Calculated properties

According to transition-state theory on optB88-vdW//r²SCAN+rVV10 (no better than guessing on published processes), the initial uptake of RuO4 after the inhibitor 1,3-dimethylimidazol-2-ylidene (100 Pa; a layer with a one-molecule gap in each cell wherever it stays) on clean TiN(100) vs. amorphous Si₃N₄ (4.3 NH₂/nm², 4.3 NH/nm²) (precursor gas at 10 Pa) (remark: r2SCAN+rVV10 missed its lab check on sticking probabilities; first steps on ideal surfaces, not a film's selectivity; one patch of a glass that a learned potential made; the slab has a lower form; this approach missed its lab check on selectivity; uptake on TiN(100) may be too high) has a log₁₀ of the uptake-rate ratio of TiN(100) to Si₃N₄ at 150 °C of 7.9 and a log₁₀ of the uptake-rate ratio of TiN(100) to Si₃N₄ at 250 °C of 7.3.